Simulation summary

According to r²SCAN, PdBe12 in No. 139 has a K_0 of 130 GPa.

According to r2SCAN+rVV10, Sr2CaMgSn2 in No. 115 has an electron density-of-states effective mass of 1.37 m₀, a smallest principal value of the conduction-band effective mass tensor of 0.47 m₀, a maximum directional electron effective mass of 0.75 m₀, an energy separation to the next conduction band at the CBM of 0.39 eV, a hole density-of-states effective mass of 1.57 m₀ and a hole effective mass in the lightest direction of 0.28 m₀.

According to r²SCAN, palladium hydride in No. 160 has a formation energy per atom of -0.06 eV per atom.

At the GGA-PBEsol level, Sc3Sb in No. 221 shows a formation energy per atom of -0.53 eV per atom.